1. monoclinic HfO2 (P21/c), Ti on Hf's site next to interstitial Li, net spin 0 μB at charge +1 and 1 μB at charge 0: DD-r²SCAN (remark: from an extrapolated curve; such barriers missed their lab check, and real ones can be far lower) classical capture barrier from the configuration-coordinate curves (electron capture at charge +1) 0.65 eV
2. baddeleyite (ZrO$_2$), Ti–Ca complex (Ti$_{\mathrm{Zr}}$–Ca$_{\mathrm{Zr}}$), charge -1, spin 1/2, about C1 symmetry, nucleus: O with 3 Zr at 2.06 to 2.15 Å, 2.74 Å from the atom with the most spin: DD-PBE0 on HSE06 geometries (remark: this charge is never the stable one) isotropic ¹⁷O hyperfine coupling a -3.83 MHz, axial ¹⁷O hyperfine coupling b (A∥ = a + 2b) -3.64 MHz, quadrupole coupling eQVzz/h of ¹⁷O -0.56 MHz, net spin on the atom (in its Voronoi cell) 0.020 electrons
3. NH$_2$-terminated α-cristobalite SiO$_2$(101) at 4.9 NH$_2$ nm⁻², etch step (*O)2SiF2 + HF(g) + H2O(g) → (*O)SiF3 + *OH + H2O(g) (HF breaking the Si-O back bond, with H2O as the proton's relay; once the site has reacted with 1 HF), 1.63 nm² cell: rev-vdW-DF2//r²SCAN+rVV10 (remark: not checked against measurements; the surface is metastable, as it has a lower form) co-adsorption energy of both molecules before reaction (negative if bound) -1.27 eV, reaction energy (from the separated reactants to the separated products) -0.19 eV, reaction energy (from the separated reactants to the separated products, at the best site found) -0.44 eV, reaction energy (from the separated reactants to the adsorbed products, before desorption) -0.79 eV
4. Zn₁ on H-passivated diamond(111) (one H per top C atom): rev-vdW-DF2 (remark: the same calculation in r2SCAN+rVV10 missed its lab check on metal adatoms) adsorption energy from the free atom (negative if bound) -0.116 eV
5. OH/Si(111) (1 ML, atop), O atom (in Cl2MoO2; bonded to Mo; accepting an H bond from O) of reacted MoO2Cl2 (split into Cl2MoO (on O) and O (on Si)), coverage 0.87 per nm²: r²SCAN on r²SCAN+rVV10 geometries (remark: an idealized termination; other products may be lower) Bader charge of O (ground state) -0.85 e
6. surface reaction Rh(acac)2(ads) → Rh(acac)(ads) + acac(ads) on Rh(100), acac: acetylacetonate: harmonic transition-state theory on optB88-vdW//rev-vdW-DF2 (remark: the same calculation in rev-vdW-DF2 missed its lab check on barriers; DFT didn't follow the whole path) log10 of the forward rate constant in s⁻¹ (200 °C) 6.4, log10 of the forward rate constant in s⁻¹ (300 °C) 7.7, log10 of the forward rate constant in s⁻¹ (400 °C) 8.7, log10 of the backward rate constant in s⁻¹ (300 °C, per site at unit coverages) 6.1
7. the reaction Ir(acac)3* → Ir(acac)2* + acac* on Ir(100), acac: acetylacetonate: r²SCAN+rVV10//rev-vdW-DF2 (remark: the same calculation in rev-vdW-DF2 missed its lab check; DFT didn't follow the whole path) activation barrier from the adsorbed reactant 1.71 eV, energy of the transition state relative to the gas-phase reactant -2.21 eV
8. NH-decorated O vacancy near the interface of orthorhombic HfO$_2$(100) on an amorphous SiO$_2$ layer, 0.7 Å into the orthorhombic HfO2 from interface 1: HISS (remark: one site in one model; the passivant doesn't stay bonded at the defect; its depth differs with its charge; the same calculation in HSE06 missed its lab check) transition level above valence band of orthorhombic HfO2 (+4/+2) 2.61 eV, transition level above valence band of orthorhombic HfO2 (+2/0) 2.99 eV
9. 4H-SiC (P63mc), Os on Si's site, 4H polytype, charge +1, spin 1/2, on the quasi-cubic site of Si, about Cs symmetry, nucleus: C with 3 Si at 1.90 to 1.91 Å and 1 Os at 1.98 Å, 1.98 Å from the atom with the most spin, mean of 3 alike: HSE06 isotropic ¹³C hyperfine coupling a -11.4 MHz, axial ¹³C hyperfine coupling b (A∥ = a + 2b) 3.75 MHz, net spin on the atom (in its Voronoi cell) 0.029 electrons, net s spin on the atom (in its PAW sphere) -0.001 electrons, net p spin on the atom (in its PAW sphere) 0.007 electrons
10. clean Ru(0001), band of the rock of CH3 bonded to two Ru (the higher in wavenumber of 2 such; one mode per cell) at the reacting site after the step AlMe3 → AlMe2* + Me*, 1.0 nm² cell: r²SCAN+rVV10 (remark: not checked against measurements; the product may have lower forms) infrared intensity (per cell, field normal to the surface) 0.2 km/mol
11. fluorinated m-ZrO$_2$($\bar{1}$11) with 18.0 F/nm², reaction Zr* + 4 F* + CF3COOH(g) → Zr vacancy + ZrF3(CF3COO)(g) + HF(g) at a top Zr atom (originally bonded to 6 F; already out on the surface, 6.4 Å from its lattice site), in a rebuilt form of the surface, 1.33 nm² cell: rev-vdW-DF2//r²SCAN+rVV10 (remark: r2SCAN+rVV10 missed its lab check on which materials etch; the surface has many rebuilt forms, and lower ones may exist; the surface is metastable, as it has a lower form) overall reaction energy per atom removed 2.34 eV
12. alpha-Al$_2$O$_3$ (R$\bar{3}$c), Zr–C complex (Zr$_{\mathrm{Al}}$–C$_{\mathrm{Al}}$), charge -1, spin 1/2, about C1 symmetry, nucleus: O with 3 Al at 1.76 to 1.84 Å, 2.49 Å from the atom with the most spin: HSE06 (remark: this charge is never the stable one) principal ¹⁷O hyperfine value (smallest in size) -33.2 MHz, principal ¹⁷O hyperfine value (middle in size) -33.2 MHz, principal ¹⁷O hyperfine value (largest in size) -54.8 MHz, core-polarization part of the isotropic ¹⁷O hyperfine coupling 5.13 MHz